## Si₂H₆ adsorbed on Si-terminated RhSi(011) (MnP type, axes b < a < c) carrying 8.8 preadsorbed Cl per nm², 1.58 nm² cell
optB88-vdW//rev-vdW-DF2 results
remark: the same calculation in rev-vdW-DF2 missed its lab check on clean surfaces; an adsorbed state may be short-lived
adsorption energy (negative if bound): -0.43 eV

## ZrN [Fm-3m], randomly placed S atoms on N sites, 2.9 per 100 lattice sites, or 6% of the N sites
r2SCAN on PBEsol geometries results
rough share of the projected density of states at the Fermi level (on Zr): 83 %
rough share of the projected density of states at the Fermi level (on N): 16 %
rough share of the projected density of states at the Fermi level (on S): 1 %